Simulation summary

r2SCAN+rVV10 gives the band of the O-H stretch of hydrogen-bonded OH bonded to Si (one mode per cell) at the reacting site before the step O-H* + O-HfBr3* → (O)2HfBr2* + HBr (earlier: HfBr4 binds at O-H and loses Br as HBr) on amorphous SiO2 with 4.1 OH per nm² (1.5 nm² cell) (remark: one small patch, and a learned potential made the glass) a mean bond length ⟨r⟩ of the stretching bonds of 0.975 Å, a Cartesian interatomic force constant along the bond of 43.3 eV/Å² and a hydrogen-bonding distance r(H···O) of 1.83 Å.